First-principles data

1. cubic V2Al3 (001) (No. 213), film 11.6 angstroms in thickness: r2SCAN+D3(BJ)-ATM workfunction 4.2 eV
2. monoclinic OsRuP4 (110) (No. 10), film 10.1 angstroms in thickness: DFT (r2SCAN) average nearest-neighbor distance 2.255 Å, slab thickness between the outermost nuclei 8.241 Å, min. internuclear distance 2.222 Å
3. rhombohedral Mg4Pt2Ag (0001) (No. 166), film 14.2 angstroms in thickness: DFT (LDA) (remark: doubtful: it includes the strain energy of another functional's geometry) E_surf 1.1 J/m^2
4. orthorhombic CsCuBi2S4 (No. 63), substitutional Cl impurity at the S site (Cl_S) (next to 2 Cu), x_Cl = 12.5%: r2SCAN+rVV10 (remark: doubtful: the moment doesn't fit the electron count, so bands are partly filled on this k-mesh) total magnetic moment per cell 0.837 μ_B, largest on-site spin moment 0.183 μ_B
5. orthorhombic UTcC2 (001) (No. 62), film 5.5 angstroms in thickness: hybrid DFT (HSE06) workfunction 4.9 eV
6. SnS (P4/m), Te substituting for S (site 1 of 2), 1 in 16: SevenNet-l3i5 (machine-learned potential) (remark: doubtful: it includes the strain energy of another functional's geometry) energy of substitution 0.4 eV
7. tetragonal ordered Hg0.5Zn0.5O (110) (No. 122), film 5.3 angstroms in thickness: PBEsol+D3(BJ) CBM depth below vacuum 4.3 eV
8. hexagonal Ti6CuGa2 (10-10) (No. 189), film 6.3 angstroms in thickness: HSEsol (remark: doubtful: it includes the strain energy of another functional's geometry) E_surf 2.4 J/m^2